DFT results

## reduced-density amorphous InGaZnO4 (ρ = 5.24 g cm⁻³), O atom (bonded to 3 In and 1 Ga at 2.08 to 2.17 Å), pristine, quenched model 7
r²SCAN results
remark: such values missed their lab check; a learned potential made the glass
quadrupole coupling C_Q of ¹⁷O: -2.63 MHz
field-gradient asymmetry η: 0.80